DFT results

formula & system & functional & mean length of the bonds between Zr and ligand O [Å] & mean zirconium–oxygen distance for inner-sphere water ligands [Å] & H-bond count with outer waters (solute as donor) & number of solute–outer water hydrogen bonds with the solute as acceptor \\
\hline
[Zr(O$_{2}$)(H$_{2}$O)$_{6}$]²⁺ in aqueous solution & dodecahedral, singlet, ligand bound by 2 O; ligand, in any protonation state: peroxide & B3LYP-D4/C-PCM with 12 explicit outer waters & 2.050 & 2.271 & 11 & 3 \\